Within ωB97M-V//r2SCAN+rVV10, the reaction GeH4(g) + H* → GeH3* + H2(g) (exchange with a surface group; the molecule's Ge atom gives one of its own H atoms to the leaving group, and takes the surface's) at a surface Si atom that is rebonded to a step on hydrogen-passivated silicon (001) 2×1 surface having SB steps with rebonded edge atoms (surface supercell of 4.73 nm²) (remark: not checked against measurements) is found to have an activation barrier from the adsorbed state of 2.19 eV, an E_TS − E(separated reactants) of 1.91 eV, a reverse activation barrier measured from the adsorbed final state of 2.16 eV and an overall reaction barrier, maximum energy rise from any state to a subsequent state, including product desorption of 2.19 eV.